{"compound": "Ca3IrC4", "space_group": "C2/m", "method": "r2SCAN", "imaginary part of the interband dielectric function at 0.5 eV": 7.1, "imaginary part of the interband dielectric function at 0.75 eV": 3.3, "imaginary part of the interband dielectric function at 1 eV": 2.9, "imaginary part of the interband dielectric function at 1.25 eV": 3.5, "imaginary part of the interband dielectric function at 1.5 eV": 5.1, "imaginary part of the interband dielectric function at 2 eV": 6.4}